First-principles data

| Formula | Symmetry | System | Functional | Remark | Distance between the Ge-Ge neighbours that the load stretches most (at 0% shear strain) [Å] | Distance between the Ge-Ge neighbours that the load stretches most (at 1.4% shear strain) [Å] | Distance between the Ge-Ge neighbours that the load stretches most (at 3.5% shear strain) [Å] | Distance between the Ge-Ge neighbours that the load stretches most (at 7% shear strain) [Å] | Distance between the Ge-Ge neighbours that the load stretches most (at 10.5% shear strain) [Å] | Distance between the Ge-Ge neighbours that the load stretches most (at 14% shear strain) [Å] |
|---|---|---|---|---|---|---|---|---|---|---|
| Ge | Fd-3m | ordered alloy with O on 1 of 16 Ge sites, neutral Ge15O cell of symmetry Imm2, in shear on (111) along [11-2], other stresses relaxed | r²SCAN | the cell distorts with no load, and only one orientation of that was followed | 2.599 | 2.607 | 2.618 | 2.637 | 2.656 | 2.676 |